With r2SCAN, we obtain for Na2RuP in P4/nmm a net magnetic moment μ of 0.00 μB/atom.
With HSE06, we obtain for CsTl2GaF6 in Cm a net magnetic moment μ of 0.00 μB/atom.
Calculations on Cd3Si8P8Br6 in P312 with r2SCAN+rVV10 yield a net magnetic moment μ of 0.00 μB/atom.
With r2SCAN+D4, we obtain for AgXeF9 in I4/m a net magnetic moment μ of 0.00 μB/atom.